aluminum nitride (space group P6_3mc, No. 186), (10-10) cleavage through a layer of substitutional Si on Al sites, wurtzite phase, Si areal density 1.62 nm⁻², i.e. 1 per 4 in-plane primitive cells, no net charge, cleavage between atomic layers separated by 1.79 Å, mixed Al/N termination on each side by PBEsol on rescaled r2SCAN geometries (remark: not checked against measurements) → change in unrelaxed cleavage energy per Si atom with respect to the pristine crystal -2.18 eV, ideal cleavage strength (rigid separation, estimated at the opening where the r2SCAN stress peaks) 39.5 GPa, relative change in cohesive strength vs. the pure crystal (estimated at the r2SCAN peak-stress separation) -6.2 %